Calculated properties

With GGA-PBEsol, we obtain for a neutral interstitial H atom in BiSnAg4 (F-43m) (relative to the pure elements, supercell of 24 atoms) an E_form of 0.4 eV.
Calculations on SnTiPb2O6 (P4/mmm) with GGA-PBEsol yield a formation enthalpy of -1.9 eV per atom.
Calculations on Cs4Ga2H8ClF (I4/mmm) with PBEsol+D3 yield a mean atomic volume of 22 Å3/atom.
Calculations on a (100) slab of CsSbF4 (cesium tetrafluoroantimonate) (C2) (11.3-Å-thick slab) with HSE yield an E_surf of 0.1 J/m2.